| crystal | space group | case | theory | remark | result |
|---|---|---|---|---|---|
| C42F28 | P-1 | - | r2SCANh | - | calculated direct gap Eg,dir 2.000 eV |
| ScAl6GaP8 | P3m1 | - | DFT-HSE06 | - | calculated E_gap 1.88 eV |
| C8H8OS2 | P-1, no. 2 | (001) plane strained biaxially by +1.5% | rVV10 | - | calculated direct gap Eg,dir 1.967 eV |
| Cd6MgZnS6Se2 | Fmm2 | +2.4% biaxial strain in the (010) plane | AK13 | - | hole effective mass (harmonic mean over directions) 0.694 mₑ |
| cadmium diarsenate | P-1, no. 2 | - | rSCAN | - | calculated E_gap 2.44 eV |
| As6Ba2Fe6K | C2/m, no. 12 | - | DFT-PBE | - | magnetic moment per atom 0.00 μB/atom |
| Pt5InGe | P4/mmm | - | PET-OMAD-S (machine-learned potential) | - | Voigt–Reuss–Hill shear modulus 67.17 GPa; aggregate Young's modulus Y (VRH) 181.5 GPa; C11 270.5 GPa; C12 178.7 GPa; C13 165.6 GPa; C33 268.5 GPa |
| As2CoLuNi | P4/nmm, no. 129 | - | MACE-MPA-0 (machine-learned potential) | - | atomic volume 15.5 Å³/atom |
| In2Ga2SSe5 | P-3m1 | - | HSE12 | doubtful | calculated direct gap Eg,dir 0.943 eV |
| Ba2O7Sn2Sr | I4/mmm, no. 139 | at p = 5 GPa | DFT-PBEsol | - | CBM effective mass 0.37 mₑ |
| BaNb2O9Sb2 | I4/mmm, no. 139 | - | r2SCAN+D3(BJ) | - | ΔHf -2.46 eV/atom |
| strontium pyroniobate | Cmc21, no. 36 | (001) plane strained biaxially by -3% | DFT-PBEsol | doubtful: the cell isn't fully relaxed | CBM effective mass 1.30 mₑ |
| Pb6S2SeTe3 | Pmmm, no. 47 | (001) plane strained biaxially by +0.75% | DFT-PBEsol | - | E_strained − E_unstrained 0.997 meV per atom; average in-plane normal stress (+ tensile, − compressive) 0.674 GPa |
| Cs2PbTe2 | Ibam, no. 72 | (001) plane strained biaxially by +1.2% | DFT-r2SCAN | - | E_strained − E_unstrained 1.092 meV per atom; average in-plane normal stress (+ tensile, − compressive) 0.301 GPa |
| Al2GeMgO6 | R-3, no. 148 | - | DFT-HSE06 | - | ΔHf -2.67 eV/atom |
| C10H8Cl2CuI2N2 | P-1, no. 2 | +1% axial strain in the [100] direction | r2SCAN+D3(BJ) | - | magnetic moment per atom 0.04 μB/atom |
| YAg5 | C2/m | on the lattice of ScAg5 | HISS+SOC | - | calculated E_gap 0.00 eV |
| LiCa5Hg5Sn | Imm2 | - | DFT-PBEsol | - | atomic volume 24.7 Å³/atom |
| wurtzite manganese monotelluride | - | (10-10) plane strained biaxially by +2% | SevenNet-0 (machine-learned potential) | not the ground state | E_strained − E_unstrained 3.171 meV per atom; average in-plane normal stress (+ tensile, − compressive) 0.823 GPa |
| alpha-elemental chromium | - | (001) plane strained biaxially by -1% | DFT-r2SCAN | doubtful: two programs disagree under PBEsol | 589 nm extinction coefficient 4.031; 193 nm extinction coefficient 2.569 |
| Al6Co2IrRh2Ru | Pmm2, no. 25 | Pmm2 site ordering, fraction of unlike pairs = 50% | DFT-PBEsol | - | atomic volume 12.6 Å³/atom |
| BiBr6Cs2In | Fm-3m, no. 225 | (001) plane strained biaxially by -2% | DFT-HSE06 | - | atomic volume 40.8 Å³/atom |
| CoPdAu2Sn4 | C2/m | -1.6% biaxial strain in the (100) plane | SevenNet-l3i5 (machine-learned potential) | - | atomic volume 20.8 Å³/atom |
| Al2Mo2Ti | P4/mbm, no. 127 | (110) plane strained biaxially by -2.4% | DFT-r2SCAN | - | DOS within ~0.2 eV of EF 0.328 states/eV per atom; E_strained − E_unstrained 21.89 meV per atom; average in-plane normal stress (+ tensile, − compressive) -9.819 GPa |